Fe2PtCu (P4/mmm) | r2SCAN+SOC | magnetocrystalline anisotropy constant: 5.09 MJ/m³ | E_MAE: 0.82 meV per magnetic atom | μ₀H_a: 8.7 T | hardness parameter κ: 1.73 | theoretical (BH)_max: 426 kJ/m³ | μ₀M_spin: 1.46 T